compound	space group	case	method	result	measured
(13$\bar{3}$)-oriented Cd$_{3}$SeTe$_{2}$ surface	Cc	-	r²SCAN+rVV10	surface energy σ 0.40 J/m^2	-
MgSe$_{5}$Zn$_{4}$	P3m1	-	HSE	κ$_{L}$ along the highest-κ$_{L}$ direction (BTE, HSE06, 300 K) 13.47 W/m·K	-
Mg$_{6}$O$_{8}$V	Fm$\bar{3}$m	-	r²SCAN+U	modulus of elasticity in shear 95 GPa; Young's modulus of elasticity 235 GPa	-
Al$_{3}$RhSc$_{4}$	Im$\bar{3}$m	-	r²SCAN	ρ$_{calc}$ 4.08 g/cc; energy relative to competing phases 38 meV/atom; cohesive energy 4.65 eV atom⁻¹; N(E$_{F}$) 0.19 per eV per atom	-
F$_{3}$O$_{3}$V$_{2}$	P1	-	HSE	HSE06 BTE mean free path Λ$_{50}$ at 50% thermal conductivity accumulation at 300 K 5.9 nm; τ$_{4ph}$⁻¹/τ$_{tot}$⁻¹ for heat-carrying phonons at T = 300 K (HSE06, Boltzmann equation) 19.6 %	-
K5Sb2P2	C2/m	-	r²SCAN	mean atomic volume 34.7 A^3/atom	-
MgO$_{2}$Zn	Pna2$_{1}$	-	r²SCAN	calculated Kane energy at the minimum direct band gap 5.72 eV	-
CaSc3AsSe3	Pm-3m	-	r²SCAN	minimum ħω_p over polarizations 4.25 eV; ω$_{p}$,mid/ω$_{p}$,max (principal values) 1; integrated solar absorptance A$_{sol}$ of an optically flat surface 59 %; light transmittance τ$_{v}$ of a layer of thickness 200 nm under daylight illumination 6 %; Q$_{LSP}$ (−ε′/ε″) at 555 nm 0.00; spectral reflectance at 555 nm 19 %	-
Y3In2Ga3O12	Ia-3d	-	HSE	calculated E$_{g}$ 4.57 eV	Y3In2Ga3O12 (Ia-3d): band gap 4.96 eV (powder, Cr3+-doped phosphor host)
Pt$_{4}$S$_{3}$Se	P$\bar{4}$m2	-	r²SCAN, of the electrons alone, at long wavelengths	n$_{max}$ − n$_{min}$ 0.780; refractive index n 3.631	-
In$_{4}$Zr$_{5}$	P6$_{3}$/mcm	wavelength: 1550, thickness: 10	PBEsol, from the optical spectrum	intraband plasma frequency 2.72 eV	-
Ni18MnO20	I4/mmm	-	r²SCAN+U	phonon mean free path at 50% cumulative lattice thermal conductivity at 300 K (BTE, r2SCAN+U) 175.0 nm; four-phonon scattering fraction for heat-carrying modes at 300 K from the Boltzmann transport equation with r2SCAN+U 4.0 %	-